| crystal | case | method | remark | isotropic ⁶⁹Ga hyperfine coupling [MHz] | principal ⁶⁹Ga hyperfine value (smallest in size) [MHz] | principal ⁶⁹Ga hyperfine value (middle in size) [MHz] | principal ⁶⁹Ga hyperfine value (largest in size) [MHz] |
|---|---|---|---|---|---|---|---|
| low-density amorphous InGaZnO₄ (5.24 g/cm³) | Ga atom (neighbours O at 1.82, 1.85 and 1.86 Å; nearest metal Zn at 3.05 Å; 3.14 Å from the defect) with the most spin in its sphere at an O vacancy (charge +1; the missing O was bonded to 2 In and 1 Ga; nearest metals In at 2.4 Å, In at 2.5 Å, Ga at 3.1 Å, Ga at 3.1 Å and In at 3.5 Å) | LAK on r2SCAN geometries | not checked against measurements; a learned potential made the glass; the isotropic part lacks core polarization; this form is never the stable one in HSE06 | 1949 | 1877 | 1880 | 2090 |